formula, symmetry, case, method, result
atokite (Pd3Sn), -, "(110)-plane biaxial strain: +3%, cell clamped out of plane", vdW-DF3-opt1, lowest optical phonon at the zone centre (negative if imaginary) 89.68 cm⁻¹
HgZn2SeTe2, Imm2, uniaxial strain ∥ [010]: +1%, DFT (PBEsol), lowest optical phonon at the zone centre (negative if imaginary) 28.88 cm⁻¹
LiYSe2, R3m, -, SG4, lowest optical phonon at the zone centre (negative if imaginary) 116.4 cm⁻¹
ScZn4Al, F-43m, -, SevenNet-0 (machine-learned potential), lowest optical phonon at the zone centre (negative if imaginary) 60.33 cm⁻¹
MgY2Ag, P4/mmm, -, PET-MAD-S 1.6 (machine-learned potential), lowest optical phonon at the zone centre (negative if imaginary) 90.15 cm⁻¹
ordered Cd0.4Hg0.4Zn0.2S, I-4m2, (001) in-plane biaxial strain of -1%, Stillinger-Weber (force field), lowest optical phonon at the zone centre (negative if imaginary) 41.98 cm⁻¹
ordered Hg0.25Zn0.75Se0.5Te0.5, P3m1, uniaxial strain ∥ [11-20]: -1.5%, Stillinger-Weber (force field), lowest optical phonon at the zone centre (negative if imaginary) 35.37 cm⁻¹
Sr4Al6O12Te, I-43m, -, DFT (r2SCAN), lowest optical phonon at the zone centre (negative if imaginary) 65.04 cm⁻¹
MgCd2Zn4O7, Cm, (001) in-plane biaxial strain of -1%, hybrid DFT (HSE06), lowest optical phonon at the zone centre (negative if imaginary) 32.83 cm⁻¹
Cs2RbTlF4, P2/m, -, vdW-DF2, lowest optical phonon at the zone centre (negative if imaginary) 18.51 cm⁻¹
ordered In0.25Ga0.75P0.75As0.25, R3m, -, DFT (r2SCAN), lowest optical phonon at the zone centre (negative if imaginary) 46.31 cm⁻¹; mean lattice thermal conductivity at 300 K 21.79 W/(m K); lattice thermal conductivity across the c axis at 300 K 26.06 W/(m K); mean lattice thermal conductivity at 300 K with a single isotope of each element 22.41 W/(m K)
V5Ru, Cmmm, (100) in-plane biaxial strain of -1.5%, DFT (PBEsol), lowest optical phonon at the zone centre (negative if imaginary) 217.1 cm⁻¹
Au3Li, P4/mmm, in the Au3Zn lattice, DFT (LDA), lowest optical phonon at the zone centre (negative if imaginary) 69.99 cm⁻¹
InSiTe3, P-31m, uniaxial strain ∥ [1-100]: -0.8%, HSE06+D3, lowest optical phonon at the zone centre (negative if imaginary) 34.19 cm⁻¹
MgLaCuP2, P3m1, "(11-20)-plane biaxial strain: -2.4%, cell clamped out of plane", DFT (PBEsol), lowest optical phonon at the zone centre (negative if imaginary) 110.9 cm⁻¹
MgYCuP2, P3m1, -, DFT (r2SCAN), lowest optical phonon at the zone centre (negative if imaginary) 93.31 cm⁻¹; mean lattice thermal conductivity at 300 K 2.528 W/(m K); lattice thermal conductivity across the c axis at 300 K 3.044 W/(m K); lattice thermal conductivity along the c axis at 300 K 1.497 W/(m K); mean lattice thermal conductivity at 300 K with a single isotope of each element 2.549 W/(m K)